Computed values

Calculations on a neutral vacant Ti site (VTi) in AuPtTi6 (#200) (periodic cell with 32 atoms) with r²SCAN yield an electronic DOS in a window of about ±0.4 eV centered on the Fermi energy of 1.120 states/eV per atom.
With r2SCAN+rVV10, we obtain for a Ru2TaMg(110) slab (#225) (8.8-Å-thick slab) a calculated band-gap energy of 0.00 eV.
With r²SCAN, we obtain for a GaMnB(100) slab (#65) (8.4-Å-thick slab) a ⟨dNN⟩ of 2.073 Å, a slab thickness between the outermost nuclei of 7.438 Å and a minimum nearest-neighbour distance of 1.741 Å.
With GGA-PBEsol, we obtain for kingstonite (Rh3S4) (#12) an electronic DOS in a window of about ±0.4 eV centered on the Fermi energy of 0.277 states/eV per atom.
With HSE06, we obtain for a Sc2S(10-10) slab (#194) (14.8-Å-thick slab) (remark: doubtful: it includes the strain energy of another functional's geometry) a surface formation energy of 1.26 J/m².
Calculations on Li substituting for Pd (4-fold site) in La2Pd3CuAl4 (P-4m2) (1 in 12) with r²SCAN yield an electronic DOS in a window of about ±0.4 eV centered on the Fermi energy of 0.679 states/eV per atom.
With LDA, we obtain for a neutral Al antisite on the Ga site (AlGa) in AlGa4Co (#140) (24-atom cell, chemical potentials of the pure elements) (remark: doubtful: it includes the strain energy of another functional's geometry) an E_f of -0.10 eV.
Calculations on Ti3Co2Al3 (P-62m) with PET-OMat-S (machine-learned potential) yield a VRH shear modulus G of 67.28 GPa, a polycrystalline Young's modulus (Hill) of 171.9 GPa, a C11 of 228.2 GPa, a C12 of 87.29 GPa, a C13 of 88.87 GPa and a C33 of 178.9 GPa.
Calculations on S-site P (PS) (4-fold site) in covellite CuS (doped with 16.7% phosphorus) with LDA yield an electronic DOS in a window of about ±0.4 eV centered on the Fermi energy of 0.338 states/eV per atom.
Calculations on Cd4ZnBeTe6 (#8) with revM11 yield a calculated band-gap energy of 6.09 eV.
Calculations on Mo-site W (WMo) in ZnPd6Mo (#123) (1/4 substitution) with GAM yield an electronic DOS in a window of about ±0.4 eV centered on the Fermi energy of 0.673 states/eV per atom.
With HISS, we obtain for a LiSbO3(11-20) slab (#167) (5.2-Å-thick slab) an E_vac − E_VBM of 9.04 eV.
With r²SCAN, we obtain for a MnMo5Nb6(001) slab (#71) (20.2-Å-thick slab) a ⟨dNN⟩ of 2.715 Å, a slab thickness between the outermost nuclei of 17.94 Å and a minimum nearest-neighbour distance of 2.639 Å.
Calculations on NbTl2CsTeSe3 (#8) with GGA-PBEsol yield a formation energy of -0.65 eV per atom.
Calculations on B2NP (#31) with GW (G0W0@PBEsol) yield a calculated band-gap energy of 0.93 eV.
With HSE06, we obtain for the (010) surface of Y3Sc7 (C2/m) (4.7 Å film) an electron work function of 2.60 eV.
With r²SCAN, we obtain for the (010) surface of InAl2As3 (Cc) (12.3 Å film) an E_vac − E_VBM of 5.43 eV.
Calculations on a neutral vacant Ru site (VRu) (8-fold site) in AlRu3Nb2 (#123) (periodic cell with 24 atoms) with TM yield an electronic DOS in a window of about ±0.4 eV centered on the Fermi energy of 0.529 states/eV per atom.
Calculations on Pd3Zr3GeSi2 (#44) with GLLB-SC yield a harmonic average of the effective mass of holes over crystal directions of 0.505 m_0.
With GGA-PBEsol, we obtain for NiCo2Fe5 (#160) an electronic DOS in a window of about ±0.4 eV centered on the Fermi energy of 1.054 states/eV per atom, a spin polarization ratio near the Fermi energy of -46.18 % and a largest single-site spin moment (m_max) of 2.645 μB.
With GGA-PBEsol, we obtain for CdPd2Ti (#123) a unit-cell parameter a of 4.652 Å, a lattice parameter c of 2.943 Å, a mass density of 9.729 g cm⁻³, a ⟨dNN⟩ of 2.752 Å and an average bond length from Pd to its 12 closest atoms of 2.874 Å.
With HSE06, we obtain for a NiCoSi(110) slab (#62) (8.8-Å-thick slab) a net magnetization of 0.55 μB per atom.
With GGA-PBEsol, we obtain for a BiSn3Te4(10-10) slab (#166) (6.6-Å-thick slab) an electron work function of 4.04 eV.
Calculations on AlIn3N3As (#6) with HSE06 yield an electronic DOS in a window of about ±0.4 eV centered on the Fermi energy of 0.114 states/eV per atom.
Calculations on a δ-Mn2GeO4(010) slab (13.9-Å-thick slab) with rigid-ion Morse (force field) (remark: not the ground state) yield a surface formation energy of 1.62 J/m².
With r²SCAN, we obtain for a ScTe(11-20) slab (#194) (8.1-Å-thick slab) an electron work function of 3.53 eV.
With Stillinger-Weber (force field), we obtain for Cd5S3Te2 (#160) an average volume per atom of 28.2 Å³ per atom.
Calculations on a film, in (0001) orientation, of W3Nb4 (around 13 Å thick, {111} surface in the parent cubic setting) with mBEEF yield a calculated band-gap energy of 0.00 eV.
With r²SCAN, we obtain for Si-site Mg (MgSi) in Pt2Si (#139) (1/8 substitution) a unit-cell parameter a of 4.038 Å, a lattice parameter c of 5.711 Å, a ⟨d⟩ from the doped site to its 8 NNs of 2.552 Å and a change in average atomic volume of 0.493 %.
Calculations on a double perovskite BiLuSr2O6(010) slab (11.9-Å-thick slab) with GGA-PBEsol yield an electron affinity of 4.71 eV.
Calculations on vanadium-site Bi (Bi_V) (site 2 of 2) in V2Mo2S3Se5 (#6) (1/4 substitution) with r2SCAN+D3(BJ) yield a unit-cell parameter a of 5.876 Å, a lattice constant b of 3.301 Å, a lattice parameter c of 12.62 Å, a ⟨d⟩ from the doped site to its 6 NNs of 2.725 Å and a change in average atomic volume of 6.773 %.
Calculations on the (100) surface of UAsS (P4/nmm) (9.5 Å film) with PBEsol+SOC (remark: doubtful: the cells may be in different spin or electronic states, so their differences needn't come from the stated change) yield a surface formation energy of 1.30 J/m².